DFT results

r2SCAN+U, with HSE06's ε∞ gives Bi2FeGaO6 [R3, rhombohedral] a largest g_33 over all crystal orientations of 132.6 mV m/N, a max. k_t² of 38.9 %, a largest squared coupling factor of the thickness-shear mode of 66.9 % and a (e31,f²/ε)_max of 73.3 GPa.

r2SCAN+U, with HSE06's ε∞ predicts that CaLaFeSnO6 [P2_1, monoclinic] has a largest g_33 over all crystal orientations of 16.3 mV m/N, a max. k_t² of 1.0 %, a largest squared coupling factor of the thickness-shear mode of 1.9 % and a (e31,f²/ε)_max of 1.1 GPa.